DFT results

formula & space group & functional & V/N [A^3/atom] \\
\hline
AlPaBr$_{6}$Cl$_{2}$ & C2, #5 & r²SCAN & 36.2 \\
CoMnN2 & I-42d & r²SCAN & 10.2 \\
BaSrZrTi$_{2}$O$_{8}$ & C2, #5 & r²SCAN & 13.0 \\
Li$_{2}$Ni$_{2}$(SO$_{4}$)$_{3}$ & C2/c, #15 & r2SCAN+U & 11.3 \\